BiSbTe3 (P2/m), Si on Bi's site, an ordered alloy by DD-RSH-CAM (remark: this method missed its lab check) → highest stable charge state 0.00 e, lowest stable charge state -1 e
reaction SiH2Cl2* → SiH2Cl* + Cl* on Si-terminated PtSi(011) (axes b < a < c) precovered with 6.3 Cl per nm², surface cell area 1.58 nm² by r2SCAN+rVV10//rev-vdW-DF2 (remark: the same calculation in rev-vdW-DF2 missed its lab check on clean surfaces' barriers; the surface itself rearranges; the barrier may be too high, as the path starts above the reactants' lowest state; the layer rearranges into a higher form than its reference, and a lower one may exist) → reaction barrier measured from the adsorbed reactant 2.38 eV